{"compound": "NbN", "space_group": "Fm-3m", "system": "in compression along [111], other stresses relaxed", "method": "RPBE", "remark": "not checked against measurements; in r2SCAN the structure is unstable, or nearly so, even before it's strained; earlier instabilities weren't tested", "ideal compressive strength (first peak of the true stress) [GPa]": 35.7, "engineering compressive strain at the peak stress [%]": 18}